First-principles data

Compound	Case	Method	EA [eV]
CdCl2-type MgCl2	freestanding sheet, 3 layers	PBEsol+D3	2.66